Formula	Symmetry	Functional	me* [mₑ]
MgInVS4	Imma	r2SCAN meta-GGA	1.80
AuGeF6	P-1	r2SCAN+rVV10	44.00